Computed values

We ran r2SCAN+D3(BJ) on the Va_Se× defect (site 4 of 7) in W₂Mo₂SSe₇ [P3m1] (supercell size: 36 atoms, reference: pure elements) and found that its defect formation enthalpy ΔHf is 3.19 eV.
We ran PET-OMAD-S (machine-learned potential) on the Mg_Au× defect in CsCl-type AuMg (32-site supercell, μ_Au at the Au-rich limit) and found that its defect formation enthalpy ΔHf is 2.08 eV.
When the Va_Ni× defect in CoNi₃Si₈ [Pm3̄m] (supercell size: 24 atoms, reference: pure elements) is calculated with PBEsol (remark: doubtful: it includes the strain energy of another functional's geometry), the defect formation enthalpy ΔHf is 2.80 eV.
When the Va_O× defect (site 13 of 14) in SiO₂ [Cm] (36-site supercell, μ_O at the O-rich limit) is calculated with PBE+D3(BJ) (remark: doubtful: it includes the strain energy of another functional's geometry), the defect formation enthalpy ΔHf is 5.12 eV.
When the Va_Zr× defect in HfZrN₂ [P6̄m2] (supercell size: 36 atoms, reference: pure elements) is calculated with PET-OMat-S (machine-learned potential), the defect formation enthalpy ΔHf is 3.68 eV.
We ran PBEsol on a neutral Si vacancy in SrSi2 [P4332] (24-atom cell, Si-rich) (remark: doubtful) and found that its defect formation enthalpy ΔHf is 1.15 eV.
We ran PBE on a neutral Ga-on-Hf antisite in Hf2Ga [I4/mcm] (24-atom cell, Hf-rich) and found that its defect formation enthalpy ΔHf is 1.84 eV.
When the Va_Mg× defect in CdI2-type MgBr₂ ((0001) biaxial strain ε = -0.5%, 27-atom cell, Br-rich limit) is calculated with PBE+D3(BJ), the defect formation enthalpy ΔHf is 1.22 eV.
We ran PET-OMat-S (machine-learned potential) on the Va_Sn× defect in SnGeSi₆ [R3m] (supercell size: 32 atoms, reference: pure elements) and found that its defect formation enthalpy ΔHf is 2.92 eV.
When a neutral S vacancy (site 2 of 3) in NbWS3Te [P3m1] (24-atom cell, from the pure elements) is calculated with PBE+D3(BJ), the defect formation enthalpy ΔHf is 2.80 eV.
We ran PET-OMat-S+D3(BJ) (machine-learned potential) on a neutral Cd-on-As antisite in Cd2AsI [R3m] (28-atom cell, from the pure elements) and found that its defect formation enthalpy ΔHf is 1.22 eV.
We ran MACE-MPA-0 (machine-learned potential) on the Cu_Sb× defect in famatinite-type Cu₃SbSe₄ (supercell size: 32 atoms, reference: pure elements) and found that its defect formation enthalpy ΔHf is 0.55 eV.
We ran PBEsol on a neutral Ni vacancy (site 1 of 3) in CoNi3Si4 [Pm] (32-atom cell, from the pure elements) and found that its defect formation enthalpy ΔHf is 2.16 eV.
When the Pᵢ× defect in In₃Al₂P₄As [Cm] (supercell size: 30 atoms, reference: pure elements) is calculated with r2SCAN, the defect formation enthalpy ΔHf is 3.67 eV.
When the Inᵢ× defect in InGaAl₄As₆ [P2] (supercell size: 24 atoms, reference: pure elements) is calculated with r2SCAN (remark: doubtful), the defect formation enthalpy ΔHf is 3.62 eV.
When the Va_Si× defect in Ge₃Si [R3̄m] (72-site supercell, μ_Si at the Si-rich limit) is calculated with PBE, the defect formation enthalpy ΔHf is 2.32 eV.
When the Nᵢ× defect in Ba₅Si₃ [P4/ncc] (32-site supercell, μ_Si at the Si-rich limit) is calculated with PBEsol, the defect formation enthalpy ΔHf is -1.17 eV.
We ran revPBE+D3(BJ) on the P_Au× defect in InAuAl₂P₄ [Pmm2] (supercell size: 32 atoms, reference: pure elements) (remark: doubtful: it includes the strain energy of another functional's geometry) and found that its defect formation enthalpy ΔHf is -0.86 eV.
We ran PET-OMat-S (machine-learned potential) on the Va_As× defect (site 3 of 5) in In₅GaPAs₅ [P3m1] (supercell size: 36 atoms, reference: pure elements) and found that its defect formation enthalpy ΔHf is 2.03 eV.
We ran r2SCAN on the Va_S× defect in anhydrite (CaSO₄) (supercell size: 36 atoms, reference: pure elements) (remark: doubtful: it includes the strain energy of another functional's geometry) and found that its defect formation enthalpy ΔHf is 13.85 eV.
When a neutral P-on-Sb antisite in In2PSb [R3m] (28-atom cell, from the pure elements) is calculated with PBE (remark: doubtful: it includes the strain energy of another functional's geometry), the defect formation enthalpy ΔHf is -0.73 eV.
When the Be_Zn× defect in BeZnSe₂ [P3m1] (supercell size: 36 atoms, reference: pure elements) is calculated with PBE, the defect formation enthalpy ΔHf is -0.28 eV.
When a neutral N vacancy (site 1 of 2) in Hf4N3 [I4/mmm] (35-atom cell, Hf-rich) is calculated with PBEsol, the defect formation enthalpy ΔHf is -0.31 eV.
When the Hᵢ× defect in W₃MoO₁₂ [P4] (supercell size: 32 atoms, reference: pure elements) is calculated with PBE (remark: doubtful: it includes the strain energy of another functional's geometry), the defect formation enthalpy ΔHf is 2.26 eV.
We ran MACE-MPA-0 (machine-learned potential) on a neutral P vacancy in Ga2AlPAs2 [Imm2] (30-atom cell, from the pure elements) and found that its defect formation enthalpy ΔHf is 3.12 eV.
We ran PW91 on the Oᵢ× defect in La₂Si₃O₉ [P6₃/m] (supercell size: 28 atoms, reference: pure elements) (remark: doubtful: it includes the strain energy of another functional's geometry) and found that its defect formation enthalpy ΔHf is 1.47 eV.
We ran PET-OMat-S (machine-learned potential) on the Ge_Si× defect in SiGe [Cmc2₁] ((101̄0) biaxial strain ε = +2.4%, 32-atom cell, Ge-rich limit) and found that its defect formation enthalpy ΔHf is 0.00 eV.
We ran r2SCAN+D3(BJ)-ATM+SOC on the Va_W× defect (site 1 of 7) in TaW₇N₈ [Pm] (supercell size: 32 atoms, reference: pure elements) (remark: doubtful: it includes the strain energy of another functional's geometry) and found that its defect formation enthalpy ΔHf is -2.55 eV.
When the Oᵢ× defect in B1 MgO (54-site supercell, μ_Mg at the Mg-rich limit) is calculated with LDA (remark: doubtful: it includes the strain energy of another functional's geometry), the defect formation enthalpy ΔHf is 8.12 eV.
We ran r2SCAN on the Va_Ba× defect in BaHg [Pm3̄m] (32-site supercell, μ_Hg at the Hg-rich limit) and found that its defect formation enthalpy ΔHf is 0.69 eV.
When the Se_Cd× defect (site 3 of 4) in Cd₆Se₅Te [R3] (supercell size: 24 atoms, reference: pure elements) is calculated with PBEsol, the defect formation enthalpy ΔHf is 2.60 eV.
We ran PET-OMat-S (machine-learned potential) on the La_Al× defect in LaAlO₃ [I4/mcm] (supercell size: 40 atoms, reference: pure elements) and found that its defect formation enthalpy ΔHf is 5.06 eV.